DFT results

| Crystal | Case | Theory | Remark | Result |
|---|---|---|---|---|
| bare W(110) | reaction MoCl5 → MoCl4* + Cl* at a full inhibitor layer of methanesulfonic acid (bound by MeSO3H → CH3SO3* + ½ H2; 6.1 per nm²), 1.48 nm² cell, gas at 10 Pa | transition-state theory on optB88-vdW//r2SCAN+rVV10 | not checked against measurements; each molecule is taken to wait as the bound ion; from a constrained structure, not a true saddle; the adsorbed precursor is ionized, so this holds only at about one per cell; with estimated vibrations | log10[k(400 °C)/s⁻¹] for the adsorbed precursor state reacting -23.3 |
| surface dissociation step AlH₂F* + * → AlHF* + H* on Al/Ir-terminated IrAl(110) | - | harmonic transition-state theory on RPBE//rev-vdW-DF2 | a bond is so stretched that an adsorbate may be little more than its pieces | log10 of the rate constant of the forward reaction in s⁻¹ at 200 °C 12.9; log10 of the rate constant of the forward reaction in s⁻¹ at 300 °C 13.0; log10 of the rate constant of the forward reaction in s⁻¹ at 400 °C 13.1; log10(k_rev/s⁻¹) at 300 °C, per site at unit coverages 10.1 |